formula, system, functional, result
gaseous CoFCl2⁻, "quartet, anion of: dichlorofluorocobalt", ωB97X-D3(BJ), cobalt–fluorine distance 1.826 angstrom; center-to-ligand Co-Cl separation 2.234 angstrom; chlorine–cobalt–chlorine angle 121 °; angle subtended at Co by Cl and F 119 °
gaseous CoF2Cl⁻, "quartet, anion of: chlorodifluorocobalt", ωB97X-D3(BJ), center-to-ligand Co-F separation 1.838 angstrom; cobalt–chlorine distance 2.247 angstrom; angle subtended at Co by Cl and F 119 °; fluorine–cobalt–fluorine angle 122 °
gaseous CoFCl⁺, "quintet, cation of: chlorofluorocobalt", ωB97X-D3(BJ), cobalt–fluorine distance 1.676 angstrom; cobalt–chlorine distance 2.013 angstrom; angle subtended at Co by Cl and F 180 °